DFT results

Li2BeSiS4 (1 1 2) surface [#82] by r2SCAN → surface energy 0.58 J/m²
Zr5AlPb2 [#140] by r2SCAN (remark: the magnetic order is undecided) → largest atomic moment 0.11 μB, magnetisation 0.05 T, size of the spin polarisation at Fermi level 32 %, lead of parallel spins over the best other order 1 meV per magnetic atom
YAgCr2O8 [#82] by r2SCAN+U → bulk modulus 105 GPa
BaMgF4 (barium magnesium tetrafluoride) [#36] by HSEsol → net moment 0.00 μB per atom
GeSb2Te4 [R-3m] by HSE06+D3 → calculated least direct gap 0.18 eV, density 6.78 g/cm³, energy above competing phases 0 meV/atom [experiment: density = 6.467 g/cm³ (stable, layered, calculated from lattice parameters)]
TiV2C [#65] by r2SCAN, for the best-conducting or the mean polarisation (remark: above a zero of ε1 at 1.28 eV that is too damped to count) → energy of the lowest plasmon for the best-conducting or the mean polarisation 10.39 eV
PaVO5 [C2/c] by r2SCAN → energy of formation -3.19 eV per atom
ErCu4Cd [#216] by r2SCAN, for the best-conducting or the mean polarisation (remark: above a zero of ε1 at 1.04 eV that is too damped to count) → energy of the lowest plasmon for the best-conducting or the mean polarisation 10.00 eV